Simulation summary

* Mn monomer at an A step (square microfacet) on Os(0001): transition-state theory on r2SCAN+rVV10 (remark: this method missed its lab check on barriers) jump rate per path over the step edge to the lower terrace at 25 °C 1.5e+08 s⁻¹, jump rate per path over the step edge to the lower terrace at 100 °C 1.1e+09 s⁻¹, jump rate per path over the step edge to the lower terrace at 250 °C 9.9e+09 s⁻¹, jump rate per path over the step edge to the lower terrace at 400 °C 3.4e+10 s⁻¹
* a single Zr adatom at an A step (with a square microfacet) of Ru(0001): transition-state theory on RPBE with PBEsol's prefactor (remark: the same calculation in r2SCAN+rVV10 missed its lab check on barriers) jump rate per path over the step edge to the lower terrace at 25 °C 51 s⁻¹, jump rate per path over the step edge to the lower terrace at 100 °C 6900 s⁻¹, jump rate per path over the step edge to the lower terrace at 250 °C 1.8e+06 s⁻¹, jump rate per path over the step edge to the lower terrace at 400 °C 4.1e+07 s⁻¹
* a single In adatom at a B step (with a triangular microfacet) of Au(111): transition-state theory on RPBE with r2SCAN+rVV10's prefactor (remark: the same calculation in r2SCAN+rVV10 missed its lab check on barriers; only a scale, as the barrier is under 3 kT) jump rate per path over the step edge to the lower terrace at 250 °C 4.5e+10 s⁻¹, jump rate per path over the step edge to the lower terrace at 400 °C 8.6e+10 s⁻¹
* In monomer at an A step (square microfacet) on Re(0001): transition-state theory on RPBE with r2SCAN+rVV10's prefactor (remark: the same calculation in r2SCAN+rVV10 missed its lab check on barriers) jump rate per path over the step edge to the lower terrace at 25 °C 1.5e+10 s⁻¹, jump rate per path over the step edge to the lower terrace at 100 °C 3.4e+10 s⁻¹
* Ti/Ta(110), single adatom at a close-packed step: transition-state theory on r2SCAN+rVV10 with PBEsol's prefactor (remark: this method missed its lab check on barriers; functionals disagree on its spin; the slab's magnetism may be an artefact) jump rate per path over the step edge to the lower terrace at 25 °C 7.9e-11 s⁻¹, jump rate per path over the step edge to the lower terrace at 100 °C 2.8e-06 s⁻¹, jump rate per path over the step edge to the lower terrace at 250 °C 0.43 s⁻¹, jump rate per path over the step edge to the lower terrace at 400 °C 320 s⁻¹
* a single Cu adatom at a B step (with a triangular microfacet) of Pd(111): transition-state theory on PBEsol (remark: the same calculation in r2SCAN+rVV10 missed its lab check on barriers; the program warned about an electronic state) jump rate per path over the step edge to the lower terrace at 25 °C 69 s⁻¹, jump rate per path over the step edge to the lower terrace at 100 °C 9000 s⁻¹, jump rate per path over the step edge to the lower terrace at 250 °C 2.3e+06 s⁻¹, jump rate per path over the step edge to the lower terrace at 400 °C 5.1e+07 s⁻¹
* a single Nb adatom at a B step (with a triangular microfacet) of Ir(111): transition-state theory on PBEsol with r2SCAN+rVV10's prefactor (remark: the same calculation in r2SCAN+rVV10 missed its lab check on barriers) jump rate per path over the step edge to the lower terrace at 25 °C 0.018 s⁻¹, jump rate per path over the step edge to the lower terrace at 100 °C 13 s⁻¹, jump rate per path over the step edge to the lower terrace at 250 °C 22000 s⁻¹, jump rate per path over the step edge to the lower terrace at 400 °C 1.4e+06 s⁻¹
* Al monomer at an A step (square microfacet) on Ag(111): transition-state theory on RPBE with r2SCAN+rVV10's prefactor (remark: the same calculation in r2SCAN+rVV10 missed its lab check on barriers; the adatom is metastable, as it's lower once it enters or rearranges the surface) jump rate per path over the step edge to the lower terrace at 25 °C 1e+07 s⁻¹, jump rate per path over the step edge to the lower terrace at 100 °C 1.3e+08 s⁻¹, jump rate per path over the step edge to the lower terrace at 250 °C 2.4e+09 s⁻¹, jump rate per path over the step edge to the lower terrace at 400 °C 1.2e+10 s⁻¹